BaCoSe2O8 in R-3, #148; r²SCAN+U; B_0 54 GPa
Th7Te12 in P-6; r²SCAN+rVV10; B_0 75 GPa
Y2Pd4Ga3Sn intermetallic in P-4m2, #115; r²SCAN; B_0 114 GPa
CH7F5N6O2S in P-1, #2; r²SCAN+rVV10; B_0 18 GPa